{"compound": "Zn diffusion along the Σ17 (410)[001] symmetric tilt grain boundary in fcc Cu", "method": "PBEsol", "remark": "the same calculation in r2SCAN missed its lab check; may depend on the cell's width", "activation energy in the easiest direction minus the bulk's [eV]": -1.34, "activation energy in the easiest direction minus the bulk's, plus the segregation energy [eV]": -1.55}